{"formula": "O dangling bond (backed by one Si) with added OH near the interface of SiO2 on Si(001)", "case": "4.0 Å into the amorphous SiO2 from interface 1", "xc": "HISS", "remark": "one site in one model; the site was built around H, so may be tight; a lower structure may be missing; not checked against measurements", "binding energy (positive if bound) relative to a free OH radical (Fermi level at the VBM of Si) [eV]": 1.45, "binding energy (positive if bound) relative to a free OH radical (Fermi level at mid-gap of Si) [eV]": 0.75, "binding energy (positive if bound) relative to a free OH radical (Fermi level at the CBM of Si) [eV]": 0.05}